Computed values

According to PBEsol on HSE06 geometries, Na at the Ga position in α-GaN (charge -1, spin 1/2, about Cs symmetry, nucleus: Ga with 4 N at 1.94 to 1.95 Å, 3.43 Å from the atom with the most spin) (remark: the isotropic part lacks core polarization) has a ⁶⁹Ga isotropic hyperfine coupling of -11.4 MHz and a b(⁶⁹Ga) (axial hf term, A∥ = a + 2b) of 0.45 MHz.